DFT results

When Cs4NiAs2Cl12 (R-3m) is calculated with SevenNet-0 (machine-learned potential), the frequency of the lowest Γ-point optical mode (negative values denote imaginary frequencies) is 24.09 cm^-1.

We ran DFT-r2SCAN on Li$_{3}$AgF$_{4}$ (R$\bar{3}$m) (remark: doubtful: it includes the strain energy of another functional's geometry) and found that its ΔH$_{f}$ is -2.62 eV/atom.

We ran DFT-PBE on hexagonal Na3Sb (P63/mmc) and found that its frequency of the lowest Γ-point optical mode (negative values denote imaginary frequencies) is 50.90 cm^-1.

When ordered LiTa$_{0.5}$Nb$_{0.5}$Se$_{3}$ (R3) is calculated with DFT (LDA) (remark: doubtful: it includes the strain energy of another functional's geometry), the ΔH$_{f}$ is -0.74 eV/atom.

We ran PET-OMat-S (machine-learned potential) on RhNiAl2 (P4/mmm) (-2.4% biaxial strain in the (001) plane) and found that its V/N is 12.7 Å^3/atom.

When Ba3ZrTi2O9 (Pmm2) (at 4 GPa) is calculated with RPBE, the m$_{e}$* is 0.77 m_0.

When Li$_{2}$SrSnS$_{4}$ (I$\bar{4}$2m) (under 3 GPa) is calculated with DFT-PBEsol, the lattice parameter along the a axis is 6.552 angstrom, the unit-cell parameter c is 7.561 angstrom, the mass density is 3.565 g/cc, the average nearest-neighbor distance ⟨d$_{NN}$⟩ is 2.464 angstrom, the min. Li–1NN distance is 2.404 angstrom and the d$_{max}$ from Li to its first coordination shell is 2.404 angstrom. In the lab, Li2SrSnS4 (tetragonal, I-42m) at ambient pressure shows a = 6.659, c = 7.918 Å and a density of 3.296 g/cm³ (calculated from X-ray cell).

We ran SevenNet-0 (machine-learned potential) on cubic bismuth pyrostannate (under 1.5 GPa) and found that its V/N is 13.9 Å^3/atom.